A neutral arsenic vacancy defect (site 3 of 3) in orthorhombic Al7P2As5 (Imm2, #44) (28-atom cell) was studied in LDA (remark: doubtful: the moment doesn't fit the electron count, so bands are partly filled on this k-mesh), where its total magnetic moment per cell equals 0.513 μB and its maximum site-projected spin moment equals 0.134 μB.

Within PBEsol, a copper substitutional on palladium (site 2 of 2) in orthorhombic Ba2CaPd3O6 (Fmmm, #69) (1 in 6) is found to have a total magnetic moment per cell of 1 μB and a maximum site-projected spin moment of 0.514 μB.

A neutral aluminum vacancy defect in trigonal CeAl2Ge2 (P-3m1, #164) (30-atom cell) was studied in BEEF-vdW, where its total magnetic moment per cell equals 6.472 μB and its maximum site-projected spin moment equals 0.944 μB.

Zr substituting for Ca (10-fold site) in Ca3SiO (Imma) (1 in 18) was studied in r2SCAN+D3(BJ) (remark: doubtful: the moment doesn't fit the electron count, so bands are partly filled on this k-mesh), where its total magnetic moment per cell equals 1.109 μB and its maximum site-projected spin moment equals 0.434 μB.

Within TM, a gold substitutional on ruthenium in tetragonal URuGa5 (P4/mmm, #123) (25% Au) (remark: not the ground state; doubtful: the cells may be in different spin or electronic states, so their differences needn't come from the stated change) is found to have a total magnetic moment per cell of 6.688 μB.

A neutral zinc vacancy defect (6-fold site) in orthorhombic MgZn3Sn2O8 (Imm2, #44) (28-atom cell) was studied in HISS (remark: doubtful), where its total magnetic moment per cell equals 2 μB.

Within HSE06, Mn substituting for Au in NbAu2 (P6/mmm) (1 in 18) (remark: doubtful) is found to have a total magnetic moment per cell of 3.085 μB.

Within mTASK, a neutral O vacancy (3-fold site) in LaCrP2O8 (P-3) (36-atom cell) is found to have a total magnetic moment per cell of 9 μB and a maximum site-projected spin moment of 3.201 μB.

Within r2SCAN, Sc substituting for V in wolframite-type InVO4 (P2/c) (1 in 4) is found to have a total magnetic moment per cell of 2 μB and a maximum site-projected spin moment of 0.580 μB.

A lithium substitutional on indium in rh-indium oxide (25% Li) was studied in mTASK, where its total magnetic moment per cell equals 2 μB and its maximum site-projected spin moment equals 0.420 μB.

Within optB86b-vdW, a gold substitutional on manganese (site 2 of 3) in rhombohedral Mn3WO6 (R3, #146) (1 in 12) is found to have a total magnetic moment per cell of 16 μB and a maximum site-projected spin moment of 4.329 μB.

Co substituting for Pd in Fr2PdBr6 (Fm-3m) (1 in 4) was studied in HLE16, where its total magnetic moment per cell equals 1.014 μB.

Within r2SCAN+D3(BJ)-ATM, a neutral Na-on-Bi antisite in Na2AcBiSe4 (P2/m) (32-atom cell) (remark: doubtful) is found to have a total magnetic moment per cell of 0.000 μB.

A boron substitutional on oxygen (4-fold site) in orthorhombic red lead (Pb3O4) (Pbam, #55) (1 in 16) was studied in HSE06, where its total magnetic moment per cell equals 1 μB and its maximum site-projected spin moment equals 0.393 μB.

Within PBEsol, an aluminum substitutional on germanium in monoclinic Ti2GeO6 (C2/c, #15) (1 in 4) is found to have a total magnetic moment per cell of 1 μB and a maximum site-projected spin moment of 0.160 μB.

Ge substituting for B in BaBF5 (Pmn21) (1 in 4) was studied in LDA, where its total magnetic moment per cell equals 1 μB and its maximum site-projected spin moment equals 0.365 μB.

Within SCAN+rVV10, Bi substituting for Te (next to 1 Cd and 3 Hg) in Cd3HgS2Te2 (R3m) (1 in 8) (remark: doubtful: the moment doesn't fit the electron count, so bands are partly filled on this k-mesh) is found to have a total magnetic moment per cell of 0.635 μB and a maximum site-projected spin moment of 0.095 μB.

An indium substitutional on calcium in tetragonal CaBiO2I (I4mm, #107) (1 in 5) was studied in r2SCAN, where its total magnetic moment per cell equals 1 μB and its maximum site-projected spin moment equals 0.200 μB.

Within optB88-vdW, a silicon substitutional on nitrogen (site 3 of 4) in monoclinic Y6ScInN8 (P2/m, #10) (1 in 16) is found to have a total magnetic moment per cell of 0.999 μB and a maximum site-projected spin moment of 0.251 μB.

Within PBEsol, a selenium substitutional on chlorine (4-fold site) in orthorhombic MgH2OCl2 (Pnma, #62) (6.25% Se) is found to have a total magnetic moment per cell of 1.001 μB and a maximum site-projected spin moment of 0.482 μB.

Within LDA, a ruthenium substitutional on aluminum in beta-aluminum titanate (Cmcm, #63) (1 in 12) is found to have a total magnetic moment per cell of 0.999 μB and a maximum site-projected spin moment of 0.742 μB.

Within LDA+SOC, a gold substitutional on hafnium in CdI2-type hafnium disulfide (1 in 9) is found to have a total magnetic moment per cell of 0.989 μB, a maximum site-projected spin moment of 0.197 μB and a largest magnitude of the atomic orbital moment μL of 0.075 μB.

An arsenic substitutional on tellurium (site 6 of 7) in trigonal Mo3VSeTe7 (P3m1, #156) (1 in 21) was studied in r2SCAN+rVV10 (remark: doubtful: the moment doesn't fit the electron count, so bands are partly filled on this k-mesh), where its total magnetic moment per cell equals 3.09 μB and its maximum site-projected spin moment equals 1.149 μB.

Within PBEsol+SOC, a neutral oxygen vacancy defect (6-fold site) in orthorhombic dicalcium manganate (Ca2MnO4) (Cmce, #64) (28-atom cell) (remark: not the ground state; doubtful: the moment doesn't fit the electron count, so bands are partly filled on this k-mesh) is found to have a total magnetic moment per cell of 13.76 μB, a maximum site-projected spin moment of 3.280 μB and a largest magnitude of the atomic orbital moment μL of 0.018 μB.

An antimony substitutional on sulfur (site 3 of 4) in rhombohedral MgZn4S4Te (R3m, #160) (1 in 16) was studied in r2SCAN (remark: doubtful), where its total magnetic moment per cell equals 0.111 μB and its maximum site-projected spin moment equals 0.027 μB.

Within r2SCAN, a phosphorus substitutional on oxygen (next to 1 Ni and 3 Ti) in orthorhombic NiTi2O5 (Cmcm, #63) (1 in 30) is found to have a total magnetic moment per cell of 11 μB and a maximum site-projected spin moment of 1.652 μB.

A sulfur substitutional on fluorine in cubic LaInF6 (Fm-3m, #225) (1 in 24) was studied in WC, where its total magnetic moment per cell equals 1 μB and its maximum site-projected spin moment equals 0.862 μB.

A nickel substitutional on iridium in cubic NaPbIrH6 (F-43m, #216) (1 in 4) was studied in LDA (remark: doubtful), where its total magnetic moment per cell equals 0.407 μB and its maximum site-projected spin moment equals 0.119 μB.

Within r2SCAN+D3(BJ), In7RuSb8 (P-4m2) (far pair) (remark: doubtful) is found to have a total magnetic moment per cell of 0.500 μB, a maximum site-projected spin moment of 0.134 μB and a pair interaction energy (negative = attractive) of -0.097 eV.

Within MS-B86bl, a cadmium substitutional on aluminum (site 1 of 3) in rhombohedral InAl3N4 (R3m, #160) (1 in 12) (remark: doubtful: the moment doesn't fit the electron count, so bands are partly filled on this k-mesh) is found to have a total magnetic moment per cell of 0.747 μB and a maximum site-projected spin moment of 0.163 μB.

Within DD-r2SCANH, F substituting for S (next to 2 Hf) in Sr2HfS4 (Pbam) (1 in 16) (remark: doubtful) is found to have a total magnetic moment per cell of 1 μB.

A zirconium substitutional on barium in hexagonal barium nickelate (BaNiO3) (P63mc, #186) (1 in 6) was studied in BLYP, where its total magnetic moment per cell equals 2.001 μB and its maximum site-projected spin moment equals 0.520 μB.